Calculated properties

optB88-vdW//rev-vdW-DF2 run on reaction SiBr4* → SiBr3* + Br* on Si-terminated ZrSi2(021) (axes c < a < b) (remark: not checked against measurements) finished: ΔE of reaction with adsorbates at infinite separation = -1.81 eV
RPBE//rev-vdW-DF2 run on reaction Ta(N(CH3)2)N* → TaN* + N(CH3)2* on N-terminated ε-TaN(10-11) (remark: this method puts whole depositions too far uphill) finished: ΔE of reaction with adsorbates at infinite separation = 0.34 eV
HSE06-D3(BJ)//r²SCAN+rVV10 with a ωB97M-V cluster correction run on otherwise H-passivated Si(110) surface, reaction GeH2(g) → GeH2* (addition to dangling bonds; the Ge atom bridges the two sites) at two bonded surface atoms (bare Si and bare Si), 1.25 nm² cell (remark: not checked against measurements) finished: E_rxn (product vs. separated reactants) = -2.58 eV
r²SCAN+rVV10//rev-vdW-DF2 run on CC(O)CC(C)O* → CC(C)O* + CCO* on Mo(321) (remark: not checked against measurements) finished: ΔE of reaction with adsorbates at infinite separation = -0.18 eV
r²SCAN+rVV10//rev-vdW-DF2 run on reaction between adsorbed H2O and adsorbed Cl giving adsorbed HCl and adsorbed OH on Si-terminated C49-TiSi2(021) (indexed with a < c < b) (remark: not checked against measurements) finished: ΔE of reaction with adsorbates at infinite separation = 0.33 eV
optB88-vdW//r²SCAN+rVV10 run on pristine W(110), reaction HfCp2Me2 → Hf(C5H5)2Me* + Me* (HfCp2Me2 = bis(cyclopentadienyl)dimethylhafnium) at a full inhibitor layer of ethanol (bound by EtOH → C2H5O* + ½ H2; 6.7 per nm²), 1.48 nm² cell (remark: not checked against measurements; a product has no bond to the surface, and might desorb; the inhibitors move aside, over an unknown barrier) finished: reaction energy with the products still adsorbed, referenced to the separated reactants = 0.93 eV
rev-vdW-DF2 run on Ti(CH3)(NH)Cl3* → Ti(CH3)Cl3* + NH* on N/Ti-terminated TiN(100) (remark: this method puts whole depositions too far uphill) finished: ΔE of reaction with adsorbates at infinite separation = 0.48 eV
optB88-vdW//rev-vdW-DF2 run on reaction SiOC(CH3)(CHC(CH3)(O))* → acac* + Si* on Ru/Si-terminated CsCl-type RuSi(110), acac: acetylacetonate (remark: not checked against measurements) finished: ΔE of reaction with adsorbates at infinite separation = 0.43 eV
rev-vdW-DF2//r²SCAN+rVV10 run on disordered RuO2 on Ru(0001) with an OH density of 3.8 nm⁻² (ruthenium native-oxide model), reaction O-H* + SiMe2(NMe2)2 → O-SiMe2(NMe2)* + HNMe2 (SiMe2(NMe2)2 = bis(dimethylamino)dimethylsilane), 1.57 nm² cell (remark: not checked against measurements; its electronic state is in doubt; one patch of a glass that a learned potential made; the gaseous product is hardly bound there) finished: reaction energy with the products still adsorbed, referenced to the separated reactants = -0.79 eV
r²SCAN+rVV10//rev-vdW-DF2 run on the reaction CH2C* → CH2* + C* on Si-terminated Mo5Si3(110) (remark: not checked against measurements) finished: ΔE of reaction with adsorbates at infinite separation = 0.77 eV
RPBE//rev-vdW-DF2 run on RuO(Me-amd)* → Ru(Me-amd)* + O* on Ru(10-11), Me-amd: N,N'-dimethylacetamidinate (remark: this method puts whole depositions too far uphill) finished: ΔE of reaction with adsorbates at infinite separation = -0.04 eV
r²SCAN+rVV10//rev-vdW-DF2 run on the reaction Al(dmap)Cl* → Al(dmap)* + Cl* on Al/Ni-terminated NiAl(110), dmap: 1-dimethylamino-2-propoxide (remark: this method puts whole depositions too far uphill) finished: ΔE of reaction with adsorbates at infinite separation = 0.86 eV
optB88-vdW//r²SCAN+rVV10 run on bare Cu(111), reaction HfCl4 → HfCl3* + Cl* at a full inhibitor layer of (dimethylamino)dimethyl(octyl)silane (bound by SiMe2(nOct)(NMe2) → SiC12H28N* + ½ H2; 1.3 per nm²), 1.48 nm² cell (remark: not checked against measurements; the inhibitors move aside, over an unknown barrier) finished: reaction energy with the products still adsorbed, referenced to the separated reactants = -0.54 eV
rev-vdW-DF2 run on dissociation of adsorbed CH3CH into adsorbed CH2CH and H on the Al/Rh-terminated RhAl(110) surface (remark: not checked against measurements) finished: ΔE of reaction with adsorbates at infinite separation = -0.34 eV
r²SCAN+rVV10 run on hydroxylated monoclinic ZrO2(-111), with 4.5 bridging OH per nm², reaction O-H* + MoCl5 → O-MoCl4* + HCl at a full inhibitor layer of aniline (bound by aniline + OH* → C6H6N* + H2O; 2.3 per nm²), 1.33 nm² cell (remark: not checked against measurements; the separated products may be too high) finished: reaction energy from the separated reactants to the separated products = -0.95 eV
rev-vdW-DF2 run on CF* → C* + F* on Ir(111) (remark: not checked against measurements) finished: ΔE of reaction with adsorbates at infinite separation = 0.60 eV